polar orthorhombic (Pca21) Hf$_{0.5}$Zr$_{0.5}$O$_{2}$, (011) film, -3% biaxial strain, one Hf$_{16}$Zr$_{16}$O$_{64}$ SQS by r2SCAN+rVV10 → effective coordination number of Hf 6.8, mean bond length of Hf 2.113 Å, effective coordination number of Zr 6.8, mean bond length of Zr 2.126 Å, effective coordination number of O 3.4, mean bond length of O 2.118 Å
antipolar Pbca phase of HfO$_{2}$, polar-phase (011) in-plane lattice, ε$_{∥}$ = +3%, this phase in its lowest-energy epitaxial orientation by r2SCAN+rVV10 → effective coordination number of Hf 6.8, mean bond length of Hf 2.157 Å, effective coordination number of O 3.4, mean bond length of O 2.156 Å
monoclinic Hf$_{0.75}$Zr$_{0.25}$O$_{2}$ (P21/c) with uncompensated O vacancies on 4.69% of O sites, unstressed, disorder represented by a single Hf$_{24}$Zr$_{8}$O$_{61}$ quasirandom cell by r2SCAN+rVV10 → effective coordination number of Hf 6.6, mean bond length of Hf 2.126 Å, effective coordination number of Zr 5.8, mean bond length of Zr 2.129 Å, effective coordination number of O 3.4, mean bond length of O 2.128 Å
nonpolar orthorhombic Pbcn polymorph of Hf$_{0.25}$Zr$_{0.75}$O$_{2}$, unstressed, disorder represented by a single Zr$_{24}$Hf$_{8}$O$_{64}$ quasirandom cell by r2SCAN+rVV10 → effective coordination number of Hf 5.8, mean bond length of Hf 2.081 Å, effective coordination number of Zr 5.8, mean bond length of Zr 2.096 Å, effective coordination number of O 2.9, mean bond length of O 2.092 Å